WC run on rhombohedral HfSn3Te8 [R-3m] finished: density of states within about 0.4 eV of the Fermi level = 0.610 states/eV per atom
DFT (PBE) run on orthorhombic Mg2La [Immm] finished: density of states within about 0.4 eV of the Fermi level = 0.881 states/eV per atom, energy relative to the Cmcm structure = -32.66 meV/atom